crystal & space group & system & method & remark & result \\
\hline
Au$_{5}$In$_{3}$ & Cmcm & - & r2SCAN & - & average DOS within approximately ±0.4 eV of the Fermi level 0.296 states/eV per atom \\
Mo3VS5Se3 & P3m1 & - & r2SCAN+D3(BJ) & - & average DOS within approximately ±0.4 eV of the Fermi level 0.103 states/eV per atom; degree of spin polarisation around E$_{F}$ -45.73 %; maximum atom-resolved spin moment 0.955 μB \\
Ag3Cu7 & R-3m & Mn substituting for Cu (site 1 of 4), 14.3% Mn & r2SCAN+rVV10 & - & average DOS within approximately ±0.4 eV of the Fermi level 0.337 states/eV per atom; degree of spin polarisation around E$_{F}$ -16.11 %; M$_{tot}$ per cell 3.964 μB; maximum atom-resolved spin moment 3.825 μB \\
Cu5Hg2Al & Fmmm & - & HISS & - & average DOS within approximately ±0.4 eV of the Fermi level 0.196 states/eV per atom \\
Fe$_{11}$Si$_{5}$ & Pm-3m & - & PBEsol & - & average DOS within approximately ±0.4 eV of the Fermi level 0.774 states/eV per atom; degree of spin polarisation around E$_{F}$ 39.66 %; maximum atom-resolved spin moment 2.562 μB \\
GaMn & R-3m & Pb-on-Ga substitution (Pb$_{Ga}$) (site 2 of 3), substitution level 1/13 & r2SCAN & - & average DOS within approximately ±0.4 eV of the Fermi level 0.582 states/eV per atom; degree of spin polarisation around E$_{F}$ -34.39 %; maximum atom-resolved spin moment 3.484 μB \\
Cu$_{2}$La$_{4}$O & I4/mmm & S-on-O substitution (S$_{O}$), substitution level 1/5 & r2SCAN+D4 & - & average DOS within approximately ±0.4 eV of the Fermi level 0.798 states/eV per atom \\
Cu2GeTe3 & Cm & Nb substituting for Ge, 1 in 5 & HSE06 & - & average DOS within approximately ±0.4 eV of the Fermi level 0.177 states/eV per atom \\
Al$_{2}$Ca$_{3}$Ga$_{4}$ & C2/m & neutral O in an interstitial position (O$_{i}$), 27-atom simulation cell & r2SCAN & - & average DOS within approximately ±0.4 eV of the Fermi level 0.272 states/eV per atom \\
C$_{4}$Ta$_{4}$V & I4/m & - & GAM & - & average DOS within approximately ±0.4 eV of the Fermi level 0.408 states/eV per atom \\
Ir$_{5}$PtW$_{2}$ & Amm2 & - & HSE06 & - & average DOS within approximately ±0.4 eV of the Fermi level 0.499 states/eV per atom \\
NiSr$_{3}$ & P6$_{3}$22 & - & LDA & doubtful: the average over energy may be far from the value at the Fermi level itself, and can even change the other way & average DOS within approximately ±0.4 eV of the Fermi level 0.660 states/eV per atom \\
Al$_{4}$Mo$_{2}$NbPt$_{4}$ & Cm & neutral vacant Mo site (Va$_{Mo}$) (next to 6 Al and 6 Pt), 33-atom simulation cell & r2SCAN & doubtful: the average over energy may be far from the value at the Fermi level itself, and can even change the other way & average DOS within approximately ±0.4 eV of the Fermi level 0.494 states/eV per atom \\
BiCu$_{2}$Sc$_{2}$ & P4/mbm & neutral antisite Sc on the Bi sublattice (Sc$_{Bi}$), 30-atom simulation cell & r2SCAN & - & average DOS within approximately ±0.4 eV of the Fermi level 0.594 states/eV per atom \\
BaGe$_{6}$Ir$_{4}$ & I-42m & neutral vacant Ir site (Va$_{Ir}$), 33-atom simulation cell & LDA & - & average DOS within approximately ±0.4 eV of the Fermi level 0.320 states/eV per atom \\
Co$_{2}$Ge$_{4}$Ni$_{2}$TiZr$_{3}$ & Pm & - & HISS & - & average DOS within approximately ±0.4 eV of the Fermi level 0.370 states/eV per atom; alloy formation enthalpy from the Pmc21 parent compounds Zr$_{2}$CoNiGe$_{2}$ and Ti$_{2}$CoNiGe$_{2}$ 8.008 meV/atom \\
AuBaMg$_{2}$Zn & I4mm & neutral vacant Mg site (Va$_{Mg}$), 25-atom simulation cell & r2SCAN & - & average DOS within approximately ±0.4 eV of the Fermi level 0.610 states/eV per atom \\
AlPd$_{4}$ZnZr$_{2}$ & P-3m1 & In-on-Pd substitution (In$_{Pd}$) (next to 4 Pd, 3 Zn and 4 Zr), substitution level 1/16 & r2SCAN+rVV10 & - & average DOS within approximately ±0.4 eV of the Fermi level 0.524 states/eV per atom \\
L10 AuCu & P4/mmm & Ag substituting for Au, 25% Ag & LDA (VWN) & - & average DOS within approximately ±0.4 eV of the Fermi level 0.303 states/eV per atom \\
MnMoV$_{2}$ & Pmma & - & vdW-DF & - & average DOS within approximately ±0.4 eV of the Fermi level 0.642 states/eV per atom \\
Ca6CuPd2Au3 & Cmmm & - & LDA & - & average DOS within approximately ±0.4 eV of the Fermi level 0.507 states/eV per atom; alloy formation enthalpy from the P4/mmm parent compounds Ca$_{2}$PdAu and Ca$_{2}$CuAu -5.397 meV/atom \\
In$_{3}$Mg$_{12}$Pd & P4/mmm & neutral vacant Mg site (Va$_{Mg}$) (site 2 of 5), 32-atom simulation cell & rMS-RPBEl & - & average DOS within approximately ±0.4 eV of the Fermi level 0.414 states/eV per atom \\
Mo$_{3}$NbW$_{2}$ & Cmmm & - & r2SCAN+rVV10 & - & average DOS within approximately ±0.4 eV of the Fermi level 0.444 states/eV per atom \\
AsIn$_{4}$N$_{2}$P & R3m & - & r2SCAN+SOC & - & average DOS within approximately ±0.4 eV of the Fermi level 0.086 states/eV per atom \\
Nb3VGa2C2 & P3m1 & Al substituting for Ga (next to 6 Ga, 3 Nb and 3 V), 1 in 8 & r2SCAN & - & average DOS within approximately ±0.4 eV of the Fermi level 0.437 states/eV per atom \\
B$_{6}$C & R-3m & Ga-on-C substitution (Ga$_{C}$), with 12.5% gallium & PBEsol+D3 & - & average DOS within approximately ±0.4 eV of the Fermi level 0.080 states/eV per atom \\
Al$_{5}$InN$_{5}$P & Cm & neutral antisite P on the N sublattice (P$_{N}$) (site 4 of 5), 36-atom simulation cell & PBEsol & - & average DOS within approximately ±0.4 eV of the Fermi level 0.032 states/eV per atom \\
InPd$_{3}$ & Pm-3m & - & MS1 & - & average DOS within approximately ±0.4 eV of the Fermi level 0.739 states/eV per atom \\
Sb$_{3}$Sc$_{10}$Sn$_{3}$ & P-62m & neutral vacant Sb site (Va$_{Sb}$), 32-atom simulation cell & rev-vdW-DF2 & - & average DOS within approximately ±0.4 eV of the Fermi level 0.984 states/eV per atom \\
In$_{3}$La$_{3}$Zn$_{8}$ & C2/m & - & HSE06 & - & average DOS within approximately ±0.4 eV of the Fermi level 0.407 states/eV per atom \\
beta-magnesium silver antimonide & P4/nmm & - & LDA & - & average DOS within approximately ±0.4 eV of the Fermi level 0.192 states/eV per atom \\
CoNi4Al3 & Cmmm & - & SOGGA11 & - & average DOS within approximately ±0.4 eV of the Fermi level 0.721 states/eV per atom \\